B diffusion hop via Si⁰–Si³⁺–O at the SiO2/Si(001) interface (q = +1, model A, entry 5, d(Si–Si) = 2.33 Å, ∠Si–O–Si = 131°) by r²SCAN (CP2K, relaxed, force limit: 0.015, mesh basis: TZV2P) -> final-state energy relative to the initial state of the hop 0.220 eV
F migration in charge state -1 along the Si⁰–Si²⁺–O path at the Si(001)/SiO2 interface (model A, entry 22, Si–Si bond length 2.38 Å, Si–O–Si bond angle 139°) by PET-MAD (a learned potential) -> final-state energy relative to the initial state of the hop 0.07 eV, migration energy barrier 0.92 eV
H hopping along Si⁰-Si³⁺-O at a Si(110)/SiO2 interface, model H (entry 52: Si-Si 2.31 Å, Si-O-Si 146°) at +1.1% strain with charge +1 by r²SCAN (VASP, on a learned potential's structure) -> final-state energy relative to the initial state of the hop 0.310 eV
lead atom hopping via Si⁰–Ge–O, where germanium takes the place of Si³⁺, in model A of the +2.5%-strained Si(111)–SiO2 interface (entry no. 1, Si–Si distance 2.34 Å, Si–O–Si angle 117°) by PET-MAD (a learned potential) -> final-state energy relative to the initial state of the hop 1.79 eV